First-principles data

| compound | symmetry | case | functional | remark | defect formation energy [eV] |
|---|---|---|---|---|---|
| orthorhombic HfPtGe | Pnma | Hf_Pt^× center, 24-atom supercell, referenced to the pure elements | r2SCAN meta-GGA | - | 1.90 |
| tetragonal SrLaTi2O6 | I-42m | La_Sr^× center, 40-atom supercell, referenced to the pure elements | DFT (PBEsol) | - | -0.19 |
| tetragonal Pd2CuSn | P4/mmm | Vac_Cu^× center, 32-atom supercell, referenced to the pure elements | OFR2 | doubtful: it includes the strain energy of another functional's geometry | 0.36 |
| cubic FeSeS | P213 | Se_S^× center, 24-atom supercell, referenced to the pure elements | AM05 | doubtful: it includes the strain energy of another functional's geometry | 0.18 |
| tetragonal Cd3SnS4 | P4/mmm | Sn_Cd^× center (site 2 of 2), 32-atom supercell, referenced to the pure elements | HSE06 hybrid DFT | doubtful: it includes the strain energy of another functional's geometry | 0.79 |
| Sc2In3AlN6 | Pmm2 | neutral Sc vacancy (site 2 of 2), 48-atom cell, from the pure elements | r2SCAN meta-GGA | - | 9.62 |
| Ga8PAs7 | Fmm2 | neutral P-on-As antisite (site 1 of 3), 32-atom cell, from the pure elements | optPBE-vdW | doubtful: it includes the strain energy of another functional's geometry | -0.26 |
| monoclinic CdSn5Se6 | C2/m | Sn_Se^× center (site 2 of 2), 36-atom supercell, referenced to the pure elements | r2SCAN+rVV10 | - | 1.75 |
| La2Cu2Ga | C2/m | neutral La vacancy, 35-atom cell, from the pure elements | WC | doubtful: it includes the strain energy of another functional's geometry | 2.08 |
| orthorhombic MgHf2O5 | Cmc21 | H_i^× center, 32-atom supercell, referenced to the pure elements | SevenNet-0 (machine-learned potential) | - | 1.29 |
| monoclinic LaNi6Cu6 | C2/m | Vac_Cu^× center (site 2 of 3), 26-atom supercell, referenced to the pure elements | DFT-LDA | doubtful: it includes the strain energy of another functional's geometry | 1.43 |
| trigonal GaAl2N2As | P3m1 | Vac_As^× center (site 1 of 2), 48-atom supercell, referenced to the pure elements | DFT-LDA | doubtful: it includes the strain energy of another functional's geometry | -0.48 |